First-principles data

crystal & symmetry & method & result \\
\hline
Ga8NiLa2 & P4/mmm & DFT-r2SCAN & field gradient Vzz (La) 1.75 ×10²¹ V/m²; field gradient's asymmetry (La) 0.00; quadrupole coupling size (La) 8.71 MHz; highest NQR line (La) 1.87 MHz; field gradient Vzz (Ni) -2.97 ×10²¹ V/m²; field gradient's asymmetry (Ni) 0.00 \\
VAgNa4Cl8 & Cmmm & r2SCAN+U+rVV10 & field gradient Vzz (Na) 0.25 ×10²¹ V/m²; field gradient's asymmetry (Na) 0.37; quadrupole coupling size (Na) 0.622 MHz; highest NQR line (Na) 0.318 MHz; field gradient Vzz (Ag) 5.99 ×10²¹ V/m²; field gradient's asymmetry (Ag) 0.94 \\
VNCl4 & P-1 & r2SCAN+U+rVV10 & field gradient Vzz (V) -10.3 ×10²¹ V/m²; field gradient's asymmetry (V) 0.15; quadrupole coupling size (V) 12.9 MHz; highest NQR line (V) 2.77 MHz; field gradient Vzz (N) 4.66 ×10²¹ V/m²; field gradient's asymmetry (N) 0.17 \\
Ru2Ag2O7 & C2/m & DFT-r2SCAN & field gradient Vzz (Ag) -2.77 ×10²¹ V/m²; field gradient's asymmetry (Ag) 0.32; field gradient Vzz (Ru) -10.5 ×10²¹ V/m²; field gradient's asymmetry (Ru) 0.20; quadrupole coupling size (Ru) 116 MHz; highest NQR line (Ru) 34.7 MHz \\